{"formula": "Ca-Co-Ni-Ga compound CaCoNi2Ga4", "sg": "R-3m", "case": "(11-20) face, 10.0 Å thick film", "xc": "HSE12s", "remark": "doubtful: it includes the strain energy of another functional's geometry", "surface energy per unit area [J/m^2]": 1.3}
{"formula": "titanium tungsten germanide (Ti4WGe3)", "sg": "I4/mcm", "case": "(101) face, 9.0 Å thick film", "xc": "DFT (PBEsol)", "surface energy per unit area [J/m^2]": 2.1}
{"formula": "Ti-Ta compound TiTa2", "sg": "I4/mmm", "case": "(110) face, 13.9 Å thick film", "xc": "vdW-DF-C09", "surface energy per unit area [J/m^2]": 2.6}
{"formula": "Fe-Ga-Al compound Fe4GaAl5", "sg": "P4/mmm", "case": "(110) face, 8.2 Å thick film", "xc": "DFT (PBEsol)", "surface energy per unit area [J/m^2]": 1.9}
{"formula": "YZrBi", "sg": "P4/nmm", "case": "(100) surface, 6.5 Å film", "xc": "N12", "remark": "doubtful: it includes the strain energy of another functional's geometry", "surface energy per unit area [J/m^2]": 1.4}
{"formula": "Y-Ru-Rh-Sn compound YRuRhSn", "sg": "F-43m", "case": "(110) face, 9.2 Å thick film", "xc": "PET-MAD-S 1.6 (machine-learned potential)", "surface energy per unit area [J/m^2]": 1.4}
{"formula": "Zr-Ni-Au-Al compound ZrNiAuAl", "sg": "P-3m1", "case": "(11-20) face, 10.6 Å thick film", "xc": "SOGGA", "remark": "doubtful: it includes the strain energy of another functional's geometry", "surface energy per unit area [J/m^2]": 2.0}
{"formula": "Na3Tl2Br5", "sg": "C2/m", "case": "(100) surface, 12.6 Å film", "xc": "rev-vdW-DF2", "remark": "doubtful: it includes the strain energy of another functional's geometry", "surface energy per unit area [J/m^2]": 0.3}
{"formula": "InBi2S4Cl (010) surface", "sg": "C2/m", "case": "3.9 Å thick film", "xc": "DFT (r2SCAN)", "surface energy per unit area [J/m^2]": 0.2}
{"formula": "LuCuAs2", "sg": "P4/nmm", "case": "(100) surface, 9.5 Å film", "xc": "vdW-DF", "remark": "doubtful: it includes the strain energy of another functional's geometry", "surface energy per unit area [J/m^2]": 1.1}
{"formula": "Pt-Pd compound PtPd", "sg": "P-6m2", "case": "(11-20) face, 6.8 Å thick film", "xc": "HSE12", "remark": "doubtful: it includes the strain energy of another functional's geometry", "surface energy per unit area [J/m^2]": 1.6}
{"formula": "Mo-Pd compound MoPd4", "sg": "R-3m", "case": "(10-11) face, 7.1 Å thick film", "xc": "hybrid DFT (HSE06)", "remark": "doubtful: it includes the strain energy of another functional's geometry", "surface energy per unit area [J/m^2]": 1.8}